Calculated properties

We ran rev-vdW-DF2 on atomic Si adsorbed on Si-terminated tetragonal WSi2(112) precovered with 12.9 O per nm² (1.24 nm² cell) (remark: the surface itself rearranges; the layer rearranges into a higher form than its reference, and a lower one may exist; may include a further rebuilding of the surface) and found that its shortest Si_ads–Si_surf distance is 2.30 Å and its shortest Si-W distance (adsorbate Si, surface W) is 2.92 Å.
We ran rev-vdW-DF2 on SiHI2 adsorbed on a Ni/Si-terminated NiSi(111) slab already carrying 1.9 dmap per nm² (1.54 nm² cell, dmap: 1-dimethylamino-2-propoxide) (remark: the layer has a lower arrangement that the search missed) and found that its shortest Si_ads–Si_surf distance is 2.37 Å, its longest I–Si bond in the adsorbed species is 2.54 Å and its Si-H bond length of the adsorbed species is 1.50 Å.
We ran rev-vdW-DF2 on SiH3SiHSiH3 adsorbed on Si-terminated NbSi2(10-12) precovered with 13.7 Si per nm² (1.53 nm² cell) (remark: the layer has a lower arrangement that the search missed) and found that its shortest Si_ads–Si_surf distance is 2.36 Å, its longest Si–H bond in the adsorbed species is 1.50 Å and its length of the Si–Si bond in the adsorbed state is 2.35 Å.
When SiH2 adsorbed on silicon-terminated Mo3Si(110) after deposition of 14.8 at./nm² of silicon (1.35 nm² cell) is calculated with rev-vdW-DF2 (remark: the surface itself rearranges; an adsorbed state may be short-lived; the layer has a lower arrangement that the search missed), the shortest Si_ads–Si_surf distance is 2.35 Å and the Si-H bond length of the adsorbed species is 1.50 Å.
We ran rev-vdW-DF2 on SiH2Cl adsorbed on Si-terminated tetragonal MoSi2(112) precovered with 9.7 CO per nm² (1.24 nm² cell) (remark: the surface itself rearranges; the layer rearranges into a lower form than its reference; an adsorbed state may be short-lived; the layer has a lower arrangement that the search missed; may include a further rebuilding of the surface) and found that its shortest Si_ads–Si_surf distance is 2.38 Å, its Si-H bond length of the adsorbed species is 1.49 Å and its Si-Cl bond length of the adsorbed species is 2.10 Å.
When SiH2CH3* on Si-terminated TaSi2(10-12) precovered by CH3* at 7.9 nm⁻² (1.53 nm² cell) is calculated with rev-vdW-DF2 (remark: the surface itself rearranges; the layer rearranges into a higher form than its reference, and a lower one may exist; an adsorbed state may be short-lived; the layer has a lower arrangement that the search missed), the shortest Si_ads–Si_surf distance is 2.33 Å, the shortest Si-Ta distance (adsorbate Si, surface Ta) is 2.82 Å, the shortest H-Ta distance (adsorbate H, surface Ta) is 1.95 Å, the longest C–H bond in the adsorbed species is 1.10 Å, the C-Si bond length of the adsorbed species is 1.89 Å and the longest Si–H bond in the adsorbed species is 1.62 Å.